transition-state theory on optB88-vdW//r2SCAN+rVV10 gives the reaction SiMe3(NMe2) → SiMe3* + NMe2* (opening one of the surface's Si-O bonds; SiMe3(NMe2) = (dimethylamino)trimethylsilane) on α-cristobalite SiO2(101) with 4.9 OCH3 per nm² (1.63 nm² cell, gas at 10 Pa) (remark: r2SCAN+rVV10 missed its lab check on sticking probabilities; a lower path may exist; a lower, reacted state exists; the product can fall back, so it assumes a further step that takes 1 s; with estimated vibrations) a log10 of the net rate per site in s⁻¹ at 150 °C, for this reaction in the absence of competing ones of -40.8, a log10 of the net rate per site in s⁻¹ at 250 °C, for this reaction in the absence of competing ones of -36.4, a log10 of the net rate per site in s⁻¹ at 350 °C, for this reaction in the absence of competing ones of -33.4 and a log10 of the net rate per site in s⁻¹ at 450 °C, for this reaction in the absence of competing ones of -31.2. transition-state theory on optB88-vdW//r2SCAN+rVV10 gives the reaction N-H* + MoO2Cl2 → N-MoO2Cl* + HCl at a full inhibitor layer of HCOOH (bound by HCOOH + NH2* → CHO2* + NH3; 4.3 per nm²), less one molecule per cell, on amorphous Si3N4 with 4.3 NH2 and 4.3 NH per nm² (1.16 nm² cell, gas at 10 Pa) (remark: not checked against measurements; its edge-sharing tetrahedra may be unusually reactive; one patch of a glass that a learned potential made; the slab has a lower form; with estimated vibrations) a log10 of the net rate per site in s⁻¹ at 250 °C, for this reaction in the absence of competing ones of -0.1, a log10 of the net rate per site in s⁻¹ at 400 °C, for this reaction in the absence of competing ones of -0.1 and a log10 of the net rate per site in s⁻¹ at 550 °C, for this reaction in the absence of competing ones of 0.0.